Simulation summary

When VZrO4 (space group #7) is calculated with PET-OMat-S (machine-learned potential), the polycrystalline shear modulus in the Voigt-Reuss-Hill approximation is 83.51 GPa, the E_VRH is 218.7 GPa, the Hill-averaged Poisson ratio is 0.309, the polycrystalline longitudinal elastic wave velocity vl is 7.665 km s⁻¹, the polycrystalline transverse sound velocity is 4.028 km s⁻¹ and the θD^el is 601.5 K.

We ran PET-MAD-S 1.6 (machine-learned potential) on Y2InSc3N6 (space group #47) and found that its polycrystalline shear modulus in the Voigt-Reuss-Hill approximation is 122.9 GPa, its E_VRH is 298.6 GPa, its Hill-averaged Poisson ratio is 0.214, its polycrystalline longitudinal elastic wave velocity vl is 7.799 km s⁻¹, its polycrystalline transverse sound velocity is 4.703 km s⁻¹ and its θD^el is 663.0 K.

When SnZrHfSe6 (space group #149) is calculated with rVV10, the polycrystalline shear modulus in the Voigt-Reuss-Hill approximation is 16.45 GPa, the E_VRH is 42.59 GPa, the elastic modulus C11 is 86.10 GPa, the elastic modulus C12 is 28.02 GPa, the elastic modulus C13 is 19.19 GPa and the elastic modulus C33 is 36.65 GPa.

When Zn2Pd3Ti (space group #123) is calculated with MACE-MPA-0 (machine-learned potential), the polycrystalline shear modulus in the Voigt-Reuss-Hill approximation is 51.44 GPa, the E_VRH is 136.9 GPa, the elastic modulus C11 is 189.2 GPa, the elastic modulus C12 is 97.01 GPa, the elastic modulus C13 is 113.0 GPa and the elastic modulus C33 is 191.0 GPa.

We ran MACE-MPA-0 (machine-learned potential) on NbTaAs4 (space group #8) and found that its polycrystalline shear modulus in the Voigt-Reuss-Hill approximation is 79.67 GPa, its E_VRH is 201.7 GPa, its Hill-averaged Poisson ratio is 0.266, its polycrystalline longitudinal elastic wave velocity vl is 5.344 km s⁻¹, its polycrystalline transverse sound velocity is 3.018 km s⁻¹ and its θD^el is 380.3 K.

We ran PET-OMAD-S (machine-learned potential) on Pd2PtZn (space group #123) and found that its polycrystalline shear modulus in the Voigt-Reuss-Hill approximation is 52.24 GPa, its E_VRH is 143.3 GPa, its elastic modulus C11 is 216.5 GPa, its elastic modulus C12 is 167.5 GPa, its elastic modulus C13 is 171.9 GPa and its elastic modulus C33 is 224.0 GPa.

We ran GGA-PBEsol on Rb3KCs4Te4 (space group #215) and found that its polycrystalline shear modulus in the Voigt-Reuss-Hill approximation is 4.64 GPa, its E_VRH is 12.33 GPa, its highest Γ-point phonon frequency of the simulation cell is 88.20 cm^-1, its excess enthalpy over a mechanical mixture of F-43m CsRbTe and F-43m CsKTe is 0.317 meV per atom, its Hill-averaged Poisson ratio is 0.330 and its polycrystalline longitudinal elastic wave velocity vl is 2.285 km s⁻¹.

We ran MACE-MPA-0 (machine-learned potential) on Sn3Si3GeC3 (space group #8) and found that its polycrystalline shear modulus in the Voigt-Reuss-Hill approximation is 35.70 GPa, its E_VRH is 94.94 GPa, its highest Γ-point phonon frequency of the simulation cell is 624.9 cm^-1, its Hill-averaged Poisson ratio is 0.330, its polycrystalline longitudinal elastic wave velocity vl is 5.150 km s⁻¹ and its polycrystalline transverse sound velocity is 2.595 km s⁻¹.

We ran PET-OMat-S (machine-learned potential) on CdHg2SeTe2 (space group P3m1) and found that its polycrystalline shear modulus in the Voigt-Reuss-Hill approximation is 13.36 GPa, its E_VRH is 35.69 GPa, its elastic modulus C11 is 58.65 GPa, its elastic modulus C12 is 26.98 GPa, its elastic modulus C13 is 22.99 GPa and its elastic modulus C33 is 61.74 GPa.

We ran PET-MAD-S 1.6 (machine-learned potential) on KFr2SbH2F4 (space group #139) and found that its polycrystalline shear modulus in the Voigt-Reuss-Hill approximation is 16.28 GPa, its E_VRH is 40.66 GPa, its elastic modulus C11 is 53.15 GPa, its elastic modulus C12 is 30.42 GPa, its elastic modulus C13 is 3.73 GPa and its elastic modulus C33 is 62.52 GPa.

We ran GGA-PBEsol on CdTiSO6 (space group P312) and found that its polycrystalline shear modulus in the Voigt-Reuss-Hill approximation is 53.26 GPa, its E_VRH is 142.1 GPa, its elastic modulus C11 is 308.9 GPa, its elastic modulus C12 is 169.3 GPa and its elastic modulus C13 is 70.61 GPa.

We ran PET-OMAD-S (machine-learned potential) on ZrSrO2Se (space group #99) and found that its polycrystalline shear modulus in the Voigt-Reuss-Hill approximation is 32.92 GPa, its E_VRH is 88.06 GPa, its elastic modulus C11 is 184.8 GPa, its elastic modulus C12 is 61.19 GPa, its elastic modulus C13 is 67.44 GPa and its elastic modulus C33 is 94.46 GPa.

We ran GFN1-xTB (tight binding) on Nb7Ta (space group #123) and found that its polycrystalline shear modulus in the Voigt-Reuss-Hill approximation is 42.12 GPa, its E_VRH is 112.3 GPa, its elastic modulus C11 is 173.3 GPa, its elastic modulus C12 is 74.47 GPa, its elastic modulus C13 is 88.80 GPa and its elastic modulus C33 is 155.6 GPa.

We ran SevenNet-l3i5 (machine-learned potential) on Sc3LiAl2 (space group P4/mmm) and found that its polycrystalline shear modulus in the Voigt-Reuss-Hill approximation is 14.23 GPa, its E_VRH is 39.51 GPa, its elastic modulus C11 is 79.44 GPa, its elastic modulus C12 is 40.58 GPa, its elastic modulus C13 is 58.70 GPa and its elastic modulus C33 is 58.41 GPa.

When Cd4S3Te (space group #115) is calculated with GGA-PBEsol, the polycrystalline shear modulus in the Voigt-Reuss-Hill approximation is 16.05 GPa, the E_VRH is 43.90 GPa, the elastic modulus C11 is 84.82 GPa, the elastic modulus C12 is 34.51 GPa and the elastic modulus C13 is 48.66 GPa.

We ran Stillinger-Weber (force field) on HgZn3SeTe3 (space group P3m1) and found that its polycrystalline shear modulus in the Voigt-Reuss-Hill approximation is 20.01 GPa, its E_VRH is 53.47 GPa, its elastic modulus C11 is 77.30 GPa, its elastic modulus C12 is 40.73 GPa, its elastic modulus C13 is 40.23 GPa and its elastic modulus C33 is 93.60 GPa.

When Pb4Mg2TeSSe4 (space group #12) is calculated with PET-MAD-S 1.6 (machine-learned potential), the polycrystalline shear modulus in the Voigt-Reuss-Hill approximation is 21.69 GPa, the E_VRH is 57.08 GPa, the Hill-averaged Poisson ratio is 0.316, the polycrystalline longitudinal elastic wave velocity vl is 3.408 km s⁻¹, the polycrystalline transverse sound velocity is 1.768 km s⁻¹ and the θD^el is 196.4 K.

When Sn2Al2Se3S (space group #42) is calculated with MACE-MPA-0 (machine-learned potential), the polycrystalline shear modulus in the Voigt-Reuss-Hill approximation is 20.81 GPa, the E_VRH is 51.84 GPa, the highest Γ-point phonon frequency of the simulation cell is 419.6 cm^-1, the excess enthalpy over a mechanical mixture of I4/mcm AlSnS2 and I4/mcm AlSnSe2 is 1.245 meV per atom, the Hill-averaged Poisson ratio is 0.245 and the polycrystalline longitudinal elastic wave velocity vl is 3.705 km s⁻¹.

When CuFeS (space group #129) is calculated with GGA-PBEsol, the polycrystalline shear modulus in the Voigt-Reuss-Hill approximation is 32.73 GPa, the E_VRH is 85.37 GPa, the elastic modulus C11 is 248.6 GPa, the elastic modulus C12 is 45.31 GPa, the elastic modulus C13 is 31.24 GPa and the elastic modulus C33 is 67.07 GPa.

We ran MACE-MPA-0 (machine-learned potential) on PtCo3N (space group #221) and found that its polycrystalline shear modulus in the Voigt-Reuss-Hill approximation is 106.6 GPa, its E_VRH is 278.9 GPa, its elastic modulus C11 is 382.0 GPa, its elastic modulus C12 is 172.8 GPa, its elastic modulus C44 is 108.0 GPa and its Hill-averaged Poisson ratio is 0.308.

When MgSnP2 (space group I-42d) is calculated with GGA-PBEsol, the polycrystalline shear modulus in the Voigt-Reuss-Hill approximation is 25.90 GPa, the E_VRH is 68.03 GPa, the elastic modulus C11 is 83.43 GPa, the elastic modulus C12 is 48.60 GPa, the elastic modulus C13 is 50.64 GPa and the elastic modulus C33 is 80.17 GPa.

When SnGe3Si6 (space group #44) is calculated with LDA, the polycrystalline shear modulus in the Voigt-Reuss-Hill approximation is 55.14 GPa, the E_VRH is 135.4 GPa, the Hill-averaged Poisson ratio is 0.228, the empirically estimated Vickers hardness is 8.327 GPa, the polycrystalline longitudinal elastic wave velocity vl is 6.308 km s⁻¹ and the polycrystalline transverse sound velocity is 3.744 km s⁻¹.

When Ga2NiRhSr (space group #119) is calculated with PET-OMat-S (machine-learned potential), the polycrystalline shear modulus in the Voigt-Reuss-Hill approximation is 32.64 GPa, the E_VRH is 84.64 GPa, the elastic modulus C11 is 110.7 GPa, the elastic modulus C12 is 49.44 GPa, the elastic modulus C13 is 56.11 GPa and the elastic modulus C33 is 83.31 GPa.

We ran MACE-MPA-0 (machine-learned potential) on Ta2NbWMo2 (space group Cmmm) and found that its polycrystalline shear modulus in the Voigt-Reuss-Hill approximation is 81.78 GPa, its E_VRH is 223.0 GPa, its Hill-averaged Poisson ratio is 0.364, its polycrystalline longitudinal elastic wave velocity vl is 5.309 km s⁻¹, its polycrystalline transverse sound velocity is 2.458 km s⁻¹ and its θD^el is 320.7 K.